## wurtzite GaN (P63mc), germanium-on-nitrogen substitution (GeN), net spin 3 μB at charge +2 and 2 μB at charge +1, in a metastable form at charge +1
r2SCAN results
configuration coordinate displacement ΔQ for the +2/+1 transition: 1.63 amu^½ Å
maximum displacement of any atom between the q = +2 and q = +1 geometries: 0.11 angstrom

## c-Si, hydrogen interstitial defect adjacent to substitutional tin (H_i–Sn_Si), net spin 1 μB at charge 0 and 0 μB at charge -1
r2SCAN results
remark: one charge is never the lowest (negative U)
configuration coordinate displacement ΔQ for the 0/-1 transition: 1.43 amu^½ Å
maximum displacement of any atom between the q = 0 and q = -1 geometries: 0.10 angstrom

## c-In2O3, phosphorus-on-oxygen substitution (PO), net spin 1 μB at charge +4 and 0 μB at charge +3
DD-r2SCAN results
remark: it has rearranged away from the named sites; one charge is never the lowest (negative U)
configuration coordinate displacement ΔQ for the +4/+3 transition: 8.24 amu^½ Å
maximum displacement of any atom between the q = +4 and q = +3 geometries: 0.69 angstrom

## m-HfO2, hydrogen interstitial defect adjacent to a fluorine-on-oxygen substitution (H_i–F_O), on the O site with 3 Hf neighbours at a mean 2.08 Å, net spin 0 μB at charge 0 and 1 μB at charge -1
HSE06 results
remark: one charge is never the lowest (negative U)
configuration coordinate displacement ΔQ for the 0/-1 transition: 2.35 amu^½ Å
maximum displacement of any atom between the q = 0 and q = -1 geometries: 0.20 angstrom

## interstitial H near the interface of Al2O3 on 4H-SiC(0001), 2.0 Å into the amorphous Al2O3 from interface 1, the Si face, (0001), of 4H-SiC against Al2O3, bonded to 1 O at charge +1, bonded to 2 Al at charge -1
HSE06 results
remark: one site in one model; this method missed its lab check; includes rebonding
configuration coordinate displacement ΔQ for the +1/-1 transition: 7.7 amu^½ Å

## 4H-SiC (P63mc), Pt on Si's site, on the hexagonal site of Si, net spin 3 μB at charge -1 and 2 μB at charge -2
DD-r2SCAN results
configuration coordinate displacement ΔQ for the -1/-2 transition: 0.78 amu^½ Å
maximum displacement of any atom between the q = -1 and q = -2 geometries: 0.07 angstrom

## beta-Si3N4, arsenic-on-silicon substitution (AsSi), net spin 0 μB at charge +1 and 1 μB at charge 0
r2SCAN results
remark: one charge is never the lowest (negative U)
configuration coordinate displacement ΔQ for the +1/0 transition: 2.03 amu^½ Å
maximum displacement of any atom between the q = +1 and q = 0 geometries: 0.23 angstrom

## low quartz (SiO2), selenium-on-oxygen substitution (SeO), net spin 2 μB at charge +2 and 1 μB at charge +1, in a metastable form at charge +1
r2SCAN results
remark: the spin is unsure
configuration coordinate displacement ΔQ for the +2/+1 transition: 3.11 amu^½ Å
maximum displacement of any atom between the q = +2 and q = +1 geometries: 0.28 angstrom

## beta-Ga2O3, tungsten-on-gallium substitution (WGa), on the Ga site with 6 O neighbours at a mean 2.00 Å, net spin 1 μB at charge +2 and 2 μB at charge +1
DD-r2SCAN results
configuration coordinate displacement ΔQ for the +2/+1 transition: 1.76 amu^½ Å
maximum displacement of any atom between the q = +2 and q = +1 geometries: 0.13 angstrom

## InGaZnO4 (P2/m), S on O's site, with its cations ordered, on the O site with 1 Ga + 3 In neighbours at a mean 2.15 Å, net spin 1 μB at charge +5 and 0 μB at charge +4, in a metastable form at charge +4
HSE06 results
remark: it has rearranged away from the named sites; one charge is never the lowest (negative U); an unsure charge correction
configuration coordinate displacement ΔQ for the +5/+4 transition: 2.96 amu^½ Å
maximum displacement of any atom between the q = +5 and q = +4 geometries: 0.36 angstrom

## α-Al2O3 (R-3c), gallium-on-aluminum substitution (GaAl), net spin 1 μB at charge -1 and 0 μB at charge -2
HSE06 results
remark: one charge is never the lowest (negative U)
configuration coordinate displacement ΔQ for the -1/-2 transition: 2.77 amu^½ Å
maximum displacement of any atom between the q = -1 and q = -2 geometries: 0.26 angstrom

## an O vacancy near the interface of amorphous SiO2 on amorphous InGaZnO4 (model 2), 5.7 Å into the amorphous SiO2 from interface 1, at a site bonded to 2 Si
HSE06 results
remark: one site in one model; one charge is only metastable; this method missed its lab check; includes rebonding
configuration coordinate displacement ΔQ for the +2/+1 transition: 21.4 amu^½ Å

## diamond-cubic Ge (Fd-3m), substitutional cobalt (CoGe), net spin 2 μB at charge -1 and 3 μB at charge -2
HSE06 results
remark: this level is far from its measurements
configuration coordinate displacement ΔQ for the -1/-2 transition: 1.29 amu^½ Å
maximum displacement of any atom between the q = -1 and q = -2 geometries: 0.05 angstrom

## baddeleyite (ZrO2), chromium-on-zirconium substitution (CrZr), net spin 1 μB at charge +1 and 2 μB at charge 0
HISS results
configuration coordinate displacement ΔQ for the +1/0 transition: 3.00 amu^½ Å
maximum displacement of any atom between the q = +1 and q = 0 geometries: 0.28 angstrom